DFT results

At the PBEsol (partly with r²SCAN force constants) + T-matrix and Boltzmann transport level, a Cd-on-C substitution in 4H-carborundum (4H crystal at 300 K, h site of the C sublattice, uncharged defects, spin 2S = 2, n_def = 1×10²⁰ cm⁻³, RTA solution) (remark: the same calculation in r2SCAN missed its lab check; leaves out scattering by the defect's spin or reorientation; from a small supercell, whose images affect the defect strongly) shows a frequency at which the cumulative κL reaches 50% of its total of 4.1 THz and a phonon mean free path at 50% cumulative thermal conductivity of 200 nm.